Simulation summary

N transport along the Σ9 (221) symmetric [1-10]-tilt grain boundary in face-centered cubic Cu
functional: GGA-PBEsol
remark: the same calculation in r2SCAN missed its lab check
energy barrier for interstitial nitrogen migration parallel to [1-10]: 0.25 eV
energy barrier for interstitial nitrogen migration parallel to [11-4]: 1.12 eV

reaction Ni(tmeda)Cl* + Al(CH3)2Cl2* → Ni(tmeda)(CH3)Cl* + Al(CH3)Cl2* on Al-terminated Ni2Al3(10-11), tmeda: tetramethylethylenediamine
functional: optB88-vdW//rev-vdW-DF2
remark: this method puts whole depositions too far uphill; a bond is so stretched that an adsorbate may be little more than its pieces
surface reaction energy ΔE, each adsorbate in its own cell: 0.07 eV

amorphous HfO2 with 6.7 OH per nm², surface Hf atom (bonded to 6 O, and to N of the adsorbate; 3.2 Å below the adsorbate-free surface's top heavy atom) beside intact adsorbed tBuNH2, coverage 0.84 per nm²
functional: r2SCAN ΔSCF on r2SCAN+rVV10 geometries
remark: its lab check passed, but had no case like this; one small patch, and a learned potential made the glass; less sure for a transition metal in a compound
binding energy offset of the hafnium 4f7/2 photoemission peak from the substrate's own peak: 0.21 eV
initial-state component of the Hf 4f7/2 binding energy shift with respect to the substrate line: 0.16 eV
final-state contribution to the Hf 4f7/2 core-level shift relative to the substrate peak: 0.05 eV

Pb in No. 225, decohesion between adjacent (100) planes
functional: r²SCAN
remark: this method missed its lab check; leaves out plastic flow and lattice trapping
Griffith fracture toughness K_Ic (min. over crack front orientations): 0.15 MPa m^0.5
maximum Griffith mode-I fracture toughness over crack-front directions: 0.161 MPa m^0.5

hydroxylated (1-102) surface of α-Al₂O₃ at OH coverages of 4.1 nm⁻² (terminal) and 4.1 nm⁻² (bridging), gain peak (mostly the antisymmetric deformation of CH3 bonded to Si) in the infrared difference spectrum (after less before, reacting groups only, field normal to the surface, 20 cm-1 line width) of the step O-H* + SiMe3(NMe2) → O-SiMe3* + HNMe2, supercell cross-section 1.2 nm²
functional: r2SCAN+rVV10
remark: such values missed their lab check in r2SCAN+rVV10; the product may have lower forms
harmonic vibrational wavenumber ν̃: 1449 cm⁻¹

OH⁻-induced Si–H bond rupture in Si(SiH₃)₃-H (a molecular model of silicon) in aqueous media, explicit solvation by 6 further H2O, 1 mol dm⁻³ etchant, associative mechanism as an alternative to the lowest route found
functional: r2SCAN-D4/SMD//B3LYP-D4
remark: this method missed its lab check
largest free energy barrier at 25 °C measured from the reactants or any preceding minimum: 80.1 kJ/mol

W(110) with 0.5 ML O in threefold hollows, (2×1), band of the rock of CH3 bonded to Si (the highest in wavenumber of 3 such; 3 modes per cell) at the reacting site after the step SiMe3(NMe2) → SiMe3* + NMe2*, supercell cross-section 1.1 nm²
functional: GGA-PBEsol
remark: such values missed their lab check in r2SCAN+rVV10; the product may have lower forms
intensity-weighted mean harmonic frequency: 815 cm⁻¹

monolayer of MoS2, then modified (S replaced by O: 0.7 per nm²), recoil ejection of Mo from the surface, kick along the outward normal to the Mo atom, which has 5 Mo-S and 1 Mo-O bonds to the surface and lies 1.63 Å below the highest atom, 1.40 nm² cell at 0 K
functional: r²SCAN
mean length of its Mo–S bonds with the surface prior to the kick: 2.41 Å
r(Mo–O) of the bond to the substrate prior to the kick: 2.07 Å
pre-kick Bader charge of the kicked Mo: 1.25 e
average Bader charge on the bonded O neighbours prior to recoil: -0.94 e
average Bader charge on the bonded S neighbours prior to recoil: -0.56 e

product complex (PC) for the ligand exchange MoF₆(g) + In(CH₃)₃(g) → Mo(CH₃)F₅(g) + In(CH₃)₂F(g), total electron spin 0
functional: PW6B95-D3(BJ)//ωB97X-D3(BJ)
remark: not checked against measurements
enthalpy relative to the separated reactants at 298 K: -133.2 kJ/mol

free-standing fluorite-type CeO₂ (Fm-3m) nanosheet with (100) faces and 6 cation layers, in-plane lattice constants optimized, areas taken before relaxation, unpassivated
functional: HSE06 on r2SCAN+rVV10 geometries
remark: not checked against measurements
surface energy σ (mean of both faces): 1.34 J/m²
energy relative to bulk cubic fluorite (Fm-3m): 411.7 meV per cation
size of the vacuum-level shift from one face to the other: 0.00 eV

C-type Y₂O₃, complex formed by a Ge-for-Y substitution and a N-for-O substitution, charge +1, spin 1/2, on the Y site with 6 O at a mean 2.28 Å, about C1 symmetry, nucleus: O with 4 Y at 2.19 to 2.31 Å, 4.69 Å from the atom with the most spin
functional: HSE
¹⁷O A-tensor eigenvalue of smallest magnitude: -1.72 MHz
oxygen-17 hyperfine interaction tensor eigenvalue with the middle absolute value: -1.88 MHz
oxygen-17 hyperfine interaction tensor eigenvalue farthest from zero: -5.45 MHz
core spin-polarisation contribution to A_iso(¹⁷O): 0.87 MHz

the reaction CH3CH(CH3)NCH* → CH3C(CH3)NCH* + H* on Al-terminated NiAl(100)
functional: optB88-vdW//rev-vdW-DF2
remark: not checked against measurements
surface reaction energy ΔE, each adsorbate in its own cell: 0.50 eV

MgO in No. 225, Cu-for-Mg substitution, spin magnetic moments of 1 and 0 μB in charge states 0 and -1, respectively
functional: HSE
remark: from an extrapolated curve; such barriers missed their lab check, and real ones can be far lower
hole capture barrier E_b (classical, CCD, initial charge state q = -1): 1.16 eV

non-crystalline In–Ga–Zn oxide with [In]:[Ga]:[Zn] = 2:3:1, Ga atom (bonded to 5 O at 1.83 to 2.20 Å), defect-free quenched configuration #8
functional: HSE06 on r2SCAN geometries
remark: such values missed their lab check; a learned potential made the glass; the sign means little, as η is near 1
C_Q(⁷¹Ga): -13.7 MHz

pyridine adsorbed on bare zinc-blende ZnS(110), adsorbed without dissociation, 0.82/nm²
functional: r2SCAN+rVV10
energy cost of deforming the surface to its adsorbed geometry: 0.26 eV
distortion energy of the adsorbate, E_dist,ads: 0.02 eV
interaction energy of the deformed adsorbate and surface: -1.60 eV
adsorption energy contribution from nonlocal vdW correlation: -0.30 eV

interstitial Tl atom in fluorinated silicate glass (SiOF) containing 7% F, in charge state +3, E_F = (E_VBM + E_CBM)/2, averaged over the most favourable site per cell
functional: PBEsol on r2SCAN geometries
remark: not checked against measurements; the glass is a bond-switching model
dissolution energy relative to bulk Tl: 9.46 eV
incorporation energy relative to an isolated Tl atom: 7.08 eV